DFT results

formula & case & functional & remark & result \\
\hline
hydroxylated wurtzite ZnO(0001), with 5.6 bridging OH per nm² & ordered monolayer of the aminosilane C14H16F17NSi (O-H* + R-SiMe2(NMe2) → O-SiMe2R* + HNMe2, R = 1H,1H,2H,2H-perfluorodecyl), 2.77 molecules per square nanometre, with 1 in the computational cell & r2SCAN+rVV10 on rev-vdW-DF2 geometries & not checked against measurements; the polar slab has an unscreened field & reaction energy per molecule relative to the uncoated surface and gas-phase molecules (negative = favorable) -1.74 eV \\
bare WC(0001), ending in W & ordered monolayer of the carboxylic acid C9H18O2 (R-COOH → RCOO* + ½ H2, R = octyl), 3.9 molecules per square nanometre, with 2 in the computational cell & r2SCAN+rVV10 on rev-vdW-DF2 geometries & not checked against measurements; a carboxylate has bent over, and binds through its carbon too & reaction energy per molecule relative to the uncoated surface and gas-phase molecules (negative = favorable) -2.58 eV \\
bare rutile TiO2(110) & ordered monolayer of the carboxylic acid C7H5F9O2 (R-COOH → RCOO* + H*, R = 1H,1H,2H,2H-perfluorohexyl, H* on a surface anion), 3.49 molecules per nm², 2 per cell & rev-vdW-DF2 & not checked against measurements; sensitive to the slab's thickness; protons moved, so the layer isn't quite the equation's product & reaction energy per molecule relative to the uncoated surface and gas-phase molecules (negative = favorable) -1.97 eV; energy change per unit area on reaction of the gas with the uncoated surface (negative if energy is released) -6.8 eV/nm² \\
clean Mo(110) & ordered monolayer of the carboxylic acid C12H22O2 (R-COOH → RCOO* + ½ H2, R = undec-10-enyl), 4.09 molecules per square nanometre, with 2 in the computational cell & r2SCAN+rVV10 on rev-vdW-DF2 geometries & not checked against measurements; a carboxylate has bent over, and binds through its carbon too & reaction energy per molecule relative to the uncoated surface and gas-phase molecules (negative = favorable) -3.28 eV \\
clean Ir(111) & ordered monolayer of the alkyne C6H10 (R-C≡CH → RCC* + ½ H2, R = butyl), 3.93 molecules per square nanometre, with 1 in the computational cell & BEEF-vdW on rev-vdW-DF2 geometries & not checked against measurements; a thicker slab probably binds a little more strongly & reaction energy per molecule relative to the uncoated surface and gas-phase molecules (negative = favorable) -1.43 eV \\
clean GaN(10$\bar{1}$0) surface & ordered monolayer of the carboxylic acid C3H6O2 (R-COOH → RCOO* + H*, R = ethyl, H* on a surface anion), 2.43 molecules per square nanometre, with 2 in the computational cell & BEEF-vdW on rev-vdW-DF2 geometries & not checked against measurements & reaction energy per molecule relative to the uncoated surface and gas-phase molecules (negative = favorable) -3.28 eV \\
clean Re(0001) & ordered monolayer of the amine C8H19N (R-NH2 → RNH2*, R = octyl), 5.08 molecules per square nanometre, with 1 in the computational cell & r2SCAN+rVV10 on rev-vdW-DF2 geometries & not checked against measurements & reaction energy per molecule relative to the uncoated surface and gas-phase molecules (negative = favorable) -1.58 eV; φ (uncoated substrate) 5.16 eV \\
β-Si$_{3}$N$_{4}$(0001) with OH at 6.0 × 10¹⁴ cm⁻² and NH at 6.0 × 10¹⁴ cm⁻² & ordered monolayer of the aminosilane C15H35NOSi (O-H* + R-SiMe2(NMe2) → O-SiMe2R* + HNMe2, R = 11-hydroxyundecyl), 2 molecules per square nanometre, with 1 in the computational cell & BEEF-vdW on rev-vdW-DF2 geometries & not checked against measurements; the uncoated surface has a lower, rebuilt form & reaction energy per molecule relative to the uncoated surface and gas-phase molecules (negative = favorable) -1.56 eV \\
clean AlN(10$\bar{1}$0) surface & ordered monolayer of the phosphonic acid C7H9O3P (R-PO(OH)2 → RPO3H* + H*, R = benzyl, H* on a surface anion), 3.24 molecules per square nanometre, with 1 in the computational cell & rev-vdW-DF2 & not checked against measurements; protons moved, so the layer isn't quite the equation's product & reaction energy per molecule relative to the uncoated surface and gas-phase molecules (negative = favorable) -6.91 eV; energy change per unit area on reaction of the gas with the uncoated surface (negative if energy is released) -22.4 eV/nm² \\
Si(111), with one OH on each top Si atom & ordered monolayer of the aminosilane C12H29NSi (O-H* + R-SiMe2(NMe2) → O-SiMe2R* + HNMe2, R = octyl), 2.23 molecules per square nanometre, with 2 in the computational cell & BEEF-vdW on rev-vdW-DF2 geometries & not checked against measurements & reaction energy per molecule relative to the uncoated surface and gas-phase molecules (negative = favorable) -1.14 eV \\
bare Pd(111) & ordered monolayer of the amine C6H7N (R-NH2 → RNH2*, R = phenyl), 4.36 molecules per nm², 2 per cell & rev-vdW-DF2 & not checked against measurements; r2SCAN+rVV10's magnetism here may be an artefact; not every molecule is bonded to the surface & reaction energy per molecule relative to the uncoated surface and gas-phase molecules (negative = favorable) -1.10 eV; energy change per unit area on reaction of the gas with the uncoated surface (negative if energy is released) -4.8 eV/nm² \\
clean α-Al$_{2}$O$_{3}$(0001) surface & ordered monolayer of the carboxylic acid C7HF5O2 (R-COOH → RCOO* + H*, R = pentafluorophenyl, H* on a surface anion), 2.04 molecules per square nanometre, with 2 in the computational cell & rev-vdW-DF2 & not checked against measurements; a surface atom has sunk, which raises the work function, and another form may be as low & reaction energy per molecule relative to the uncoated surface and gas-phase molecules (negative = favorable) -2.92 eV; energy change per unit area on reaction of the gas with the uncoated surface (negative if energy is released) -6.0 eV/nm² \\